Calculated properties

[RPBE] diffusion of the Co vacancy along the coincidence interface of Si-terminated CoSi2(111) with Si-terminated 3C-SiC(111), 9:13 coincidence cell, rotation angle 13.9°, SiC strained by 1.5% and 1.5% (remark: the same calculation in r2SCAN missed its lab check; an idealized interface): migration barrier (along [-101]) = 2.13 eV, migration barrier (along [1-21]) = 2.13 eV, migration barrier in the easiest direction minus the bulk's = -0.18 eV, migration barrier in the easiest direction minus the bulk's, plus the segregation energy = -0.96 eV
[optB86b-vdW on r2SCAN geometries] N1 Ti2 [P42/mnm], interstitial Co (Co_{i}) diffusion (remark: not checked against measurements): migration barrier (along [001]) = 0.43 eV, migration barrier (in all three dimensions) = 2.48 eV, solution energy at the highest saddle (against bulk Co) = 2.97 eV